Computed values

DFT (r2SCAN) predicts that CaAg2Ga2 in I4/mmm has an elastic constant (C11) of 85.9 GPa, an elastic constant (C12) of 45.0 GPa, an elastic constant (C13) of 66.7 GPa, an elastic constant (C33) of 92.5 GPa, an elastic constant (C44) of 25.4 GPa and an elastic constant (C66) of 20.8 GPa. DFT (r2SCAN) predicts that Ca2PtGaO6 in P21/c has an elastic constant (C44) of 98.1 GPa, an elastic constant (C55) of 75.8 GPa, an elastic constant (C66) of 68.7 GPa, an elastic constant (C15) of -5.1 GPa, an elastic constant (C25) of -6.1 GPa and an elastic constant (C35) of 8.5 GPa. DFT (r2SCAN) predicts that LaAgAsF in P4/nmm has an elastic constant (C11) of 170 GPa, an elastic constant (C12) of 60.5 GPa, an elastic constant (C13) of 67.4 GPa, an elastic constant (C33) of 112 GPa, an elastic constant (C44) of 50.5 GPa and an elastic constant (C66) of 49.8 GPa. r2SCAN+rVV10 predicts that RbYMgTe3 in Cmcm has an elastic constant (C11) of 54.0 GPa, an elastic constant (C12) of 13.1 GPa, an elastic constant (C13) of 12.0 GPa, an elastic constant (C22) of 27.1 GPa, an elastic constant (C23) of 7.8 GPa and an elastic constant (C33) of 62.8 GPa. DFT (r2SCAN) gives barium aluminosilicate (BaAl2Si2O8) in P21/c an elastic constant (C44) of 46.7 GPa, an elastic constant (C55) of 39.0 GPa, an elastic constant (C66) of 46.1 GPa, an elastic constant (C15) of -2.7 GPa, an elastic constant (C25) of -2.5 GPa and an elastic constant (C35) of 1.2 GPa. DFT (r2SCAN) predicts that Y2ScSi2 in P4/mbm has an elastic constant (C11) of 173 GPa, an elastic constant (C12) of 39.2 GPa, an elastic constant (C13) of 51.3 GPa, an elastic constant (C33) of 147 GPa, an elastic constant (C44) of 81.7 GPa and an elastic constant (C66) of 56.0 GPa. DFT (r2SCAN) gives BaIn2Sn2 in I4/mmm (remark: elastically unstable) an elastic constant (C11) of 28.4 GPa, an elastic constant (C12) of 47.9 GPa, an elastic constant (C13) of 34.0 GPa, an elastic constant (C33) of 51.5 GPa, an elastic constant (C44) of -5.5 GPa and an elastic constant (C66) of 9.8 GPa. r2SCAN+rVV10 gives Y5SnSe4 in I4/m an elastic constant (C16) of 27.3 GPa. DFT (r2SCAN) gives Ti3Te in P21/m an elastic constant (C11) of 135 GPa, an elastic constant (C12) of 72.5 GPa, an elastic constant (C13) of 77.8 GPa, an elastic constant (C22) of 162 GPa, an elastic constant (C23) of 71.9 GPa and an elastic constant (C33) of 145 GPa. r2SCAN+rVV10 gives Cr(O2)F4 in P-1 an elastic constant (C11) of 125 GPa, an elastic constant (C12) of 11.8 GPa, an elastic constant (C13) of 4.5 GPa, an elastic constant (C22) of 29.8 GPa, an elastic constant (C23) of 5.0 GPa and an elastic constant (C33) of 24.8 GPa. r2SCAN+rVV10 gives C6H15NO4 in P-3 an elastic constant (C11) of 36.3 GPa, an elastic constant (C12) of 10.4 GPa, an elastic constant (C13) of 9.0 GPa, an elastic constant (C33) of 32.8 GPa, an elastic constant (C44) of 9.9 GPa and an elastic constant (C14) of -2.1 GPa. r2SCAN+rVV10 gives CuC3N3H4Br in P-1 an elastic constant (C45) of 2.5 GPa, an elastic constant (C46) of -3.6 GPa and an elastic constant (C56) of 3.2 GPa. r2SCAN+U predicts that CoInF6 in P-1 has an elastic constant (C45) of -2.2 GPa, an elastic constant (C46) of 6.3 GPa and an elastic constant (C56) of -24.6 GPa. DFT (r2SCAN) gives RuCu4Zn5 in Pmmm an elastic constant (C11) of 190 GPa, an elastic constant (C12) of 145 GPa, an elastic constant (C13) of 107 GPa, an elastic constant (C22) of 148 GPa, an elastic constant (C23) of 138 GPa and an elastic constant (C33) of 190 GPa. r2SCAN+rVV10 gives C18H10Ca2CuO14 in P-1 an elastic constant (C45) of -4.7 GPa, an elastic constant (C46) of -4.5 GPa and an elastic constant (C56) of -1.0 GPa. DFT (r2SCAN) predicts that La2Rh4GeSi3 in P-4m2 has an elastic constant (C11) of 223 GPa, an elastic constant (C12) of 110 GPa, an elastic constant (C13) of 117 GPa, an elastic constant (C33) of 212 GPa, an elastic constant (C44) of 67.8 GPa and an elastic constant (C66) of 53.3 GPa.